* dirhodium trioxide (Rh$_2$O$_3$) in Pbca, #61: r²SCAN + SOC magnitude of the valence-band spin splitting 0.00 meV, valence-band linear Rashba/Dresselhaus spin-splitting coefficient 0.00 eV Å, spin-splitting energy ΔE (CB) 0.00 meV, conduction-band spin-splitting coefficient α 0.00 eV Å
* CsLuAgTe3 in Cmcm: r²SCAN+rVV10 R at λ = 450 nm 24 %, R at λ = 550 nm 16 %, R at λ = 633 nm 10 %, R at λ = 650 nm 10 %
* La$_2$Rh$_4$CuSb$_3$ in P-4m2, #115: r2SCAN electron occupation of the 3d subshell per copper atom 9.7, DOS-weighted average of E − E$_F$ over occupied Cu 3d states -2.59 eV, electron occupation of the 5s subshell per antimony atom 1.5, DOS-weighted average of E − E$_F$ over occupied Sb 5s states -10.28 eV, electron occupation of the 5p subshell per antimony atom 3.3, DOS-weighted average of E − E$_F$ over occupied Sb 5p states -3.82 eV
* UGeMoO$_6$ in P4$_2$nm, #102: r²SCAN+U effective valence band density of states (300 K) 9.6e+20 per cm³, splitting between the top valence band and the next same-spin band 0.00 eV, absolute VBM↑–VBM↓ separation 1.27 eV
* Hf$_2$TiP$_2$ in P4/mbm, #127: r2SCAN Fermi-level density of states g(E$_F$) in the presence of SOC 0.33 per eV per atom, cohesive energy per atom with spin-orbit coupling (SOC) 5.90 eV atom⁻¹
* Gd2NBr3 in P-1, 155Gd Mössbauer spectrum: r²SCAN+rVV10 mean isomer shift δ with respect to a source in SmPd$_3$ 0.53 mm/s
* La2Rh3Al9 in Cmcm: r2SCAN mean atomic volume 18 Å³/atom
* TaNb$_{12}$In$_3$ in Pmmm, #47: r2SCAN unscreened plasma energy of the conduction electrons 2.87 eV, minimum unscreened plasma energy over polarizations 2.74 eV, lowest volume plasmon energy E$_p$ 19.51 eV, negative of the ratio of the real to the imaginary part of the permittivity at 633 nm 0.19, solar-weighted absorptance of an optically thick sample 35 %, visible light transmittance of a 10 nm film 18 %